{"formula": "CsRbIrF6", "sg": "P312", "xc": "r²SCAN", "hole effective mass along c [m₀]": 44}
{"formula": "Ga₂MgO₆V", "sg": "P1", "xc": "r2SCAN+U", "μ_0M_s [T]": 0.12}